DFT results

Q: What does LAK on r2SCAN geometries give for wurtzite CdS (P6₃mc) containing 1.2×10²¹ cm⁻³ of In on the Cd site (6.25% substitution) (periodic doping, neutral charge state, lattice vectors held at pristine r2SCAN+rVV10 values, SOC off) (remark: not checked against measurements)?
A: The spectral weight retained by the unfolded band at E_F is 67 %, the contribution of indium orbitals to the band on the Fermi surface (FS) is 26 % and the host band weight on the substitution site before doping (at the Fermi surface) is 3.0 %.